Computed values

* a-InGaZnO (In:Ga:Zn = 1:1:4), Zn atom (bonded to 4 O; 3.54 Å from the defect) at interstitial H (charge +1; as a hydroxyl; nearest metals Zn at 2.3 Å, Zn at 2.5 Å, Zn at 2.5 Å, In at 2.6 Å and Ga at 2.7 Å): r2SCAN (remark: such values missed their lab check; a learned potential made the glass) zinc-67 quadrupolar coupling C_Q -21.4 MHz, electric-field-gradient (EFG) asymmetry η 0.83
* lanthanum- and aluminum-doped Pca2_1 ZrO₂ with the two dopants on 6.25% and 6.25% of the cation sites respectively and 3.12% of the O sites vacant for charge compensation, fully relaxed, single Zr₂₈La₂Al₂O₆₂ SQS: r²SCAN+rVV10 (remark: not checked against measurements; the polar phase is strongly distorted) mean electronic dielectric constant 4.85
* F on O's site in amorphous In-Ga-Zn oxide (In:Ga:Zn = 3:2:1), at an O site originally bonded to Ga at 1.87 Å, Zn at 2.04 Å, Zn at 2.09 Å, In at 2.10 Å: HSE06 (relaxed in HSE06) (remark: a learned potential made the glass; not checked against measurements; one site in one model) charge-state transition level (+/-) under the CBM -0.94 eV
* amorphous In-Ga-Zn oxide (In:Ga:Zn = 1:3:6), Zn atom (bonded to 4 O; 3.49 Å from the defect) at interstitial H (charge -1; as H on metal; nearest metals Zn at 1.6 Å, Zn at 1.6 Å, In at 2.7 Å, Zn at 3.1 Å and Zn at 3.2 Å): r2SCAN (remark: such values missed their lab check; a learned potential made the glass; usually not the lowest form at this charge; includes a lasting rearrangement of the glass) zinc-67 quadrupolar coupling C_Q -20.3 MHz, electric-field-gradient (EFG) asymmetry η 0.34